Simulation summary

| Compound | Symmetry | System | Functional | E$_{vac}$ − E$_{CBM}$ [eV] |
|---|---|---|---|---|
| orthorhombic NpI$_3$ | Cmcm | (041) facet, terminated by I over I, I, Np and I, from the bulk band edges | HSE | 3.86 |
| SrY2O4 | Pnma | (100) surface, ending in half a plane of Sr over O, O, Y2O, O, O, Y2O, O, O, 2 Sr and O, from the bulk band edges | HSE | -0.45 |
| orthorhombic AgInSeS | I2$_1$2$_1$2$_1$ | (101) facet, terminated by Ag over S, from the bulk band edges | r2SCAN+rVV10 | 5.11 |
| MnAl2Se3S | P1 | (001) surface, ending in half a plane of Al over SeS, from the bulk band edges | HSE | 4.34 |
| ZnMoO4 | P-1 | (010) surface, ending in O over 2 O and Mo, from the bulk band edges | HSE | 4.60 |
| Ti2Ni2GaSb | I-42d | (101) surface, ending in half a plane of Ni over TiSb, Ni and TiGa, from the bulk band edges | HSE | 3.85 |
| monoclinic KHTeOF$_4$ | P2$_1$ | (10$\bar{1}$) facet, terminated by 2 F over Te, from the bulk band edges | r²SCAN | 1.66 |
| Sn2O3 | C2/m | (10-1) surface, ending in O over SnO, from the bulk band edges | HSE | 3.64 |
| Zn4TeSe3 | R3m | (11-20) surface, ending in Zn4TeSe3 over Zn4TeSe3, from the bulk band edges | r2SCAN+rVV10 | 4.19 |
| orthorhombic Sr$_2$RuO$_5$ | Pnma | (100) facet, terminated by 2 O over Sr (out of SrRu), O, Ru (out of SrRu) and SrO, from the bulk band edges | r²SCAN | 4.35 |
| monoclinic C$_{12}$H$_8$Cl$_2$FeN$_4$ | P2$_1$/c | (010) facet, terminated by Cl over Fe, from the bulk band edges | r2SCAN+rVV10 | 4.75 |
| Ba2Mn2OSe2F2 | I4/mmm | (001) surface, ending in half a plane of Se over Mn2O, from the bulk band edges | HSE | 3.60 |
| Sb2AsSe2 | C2/m | (20-1) surface, ending in Sb over SbAsSe, from the bulk band edges | r2SCAN+rVV10 | 4.25 |
| Mg2Sn2As3P | C2 | (110) surface, ending in half a plane of As over Mg, from the bulk band edges | HSE | 3.33 |
| calcite-type VBO3 | R-3c | (01-18) surface, ending in O over VBO, from the bulk band edges | HSE | 3.82 |
| kesterite-type ZnCu₂GeS₄ | - | (112) slab, top layer S (out of 4 S), then Cu₂ZnGe, from the bulk band edges | HSE | 5.22 |
| Sr3Fe2WO9 | C2/m | (100) surface, ending in O over O, from the bulk band edges | HSE | 3.61 |
| tetragonal ordered Ba$_{0.25}$Sr$_{0.75}$S | P4/mmm | (111) facet, terminated by a half layer of BaS over SrS, from the bulk band edges | r2SCAN+rVV10 | 2.04 |
| hexagonal ScAl$_3$C$_3$ | P6$_3$/mmc | (10$\bar{1}$2) facet, terminated by a half layer of C over Al, from the bulk band edges | HSE | 3.79 |
| orthorhombic AgCd$_2$GaS$_4$ | Pmn2$_1$ | (010) facet, terminated by Cd$_2$S$_2$ over GaS, from the bulk band edges | r²SCAN | 4.61 |
| orthorhombic Ag$_3$SbS$_4$ | Pmn2$_1$ | (010) facet, terminated by 2 S over 2 Ag, from the bulk band edges | r²SCAN | 5.26 |
| rhombohedral La$_2$FeAlO$_6$ | R$\bar{3}$ | (11$\bar{2}$0) facet, terminated by O over O and O, from the bulk band edges | r2SCAN+U | 3.55 |
| monoclinic Mg$_2$Te$_3$O$_8$ | C2/c | (100) facet, terminated by a half layer of O over a half layer of Te, a half layer of O and O, from the bulk band edges | r²SCAN | 2.19 |
| GaAl3O6 | P-1 | (101) surface, ending in GaAl over 2 O, from the bulk band edges | HSE | 3.29 |